Computed values

NaB(OH)₄ in P2₁2₁2₁, orthorhombic by r2SCAN+rVV10 => E_f -1.62 eV per atom [experimental value: NaB(OH)4 (P-1): formation enthalpy = -378 kcal/mol (298 K)]